* Cs2 Ga2 S1 Te3 (No. 1): PBE mean distance from Te to its 2 nearest neighbours 2.663 Å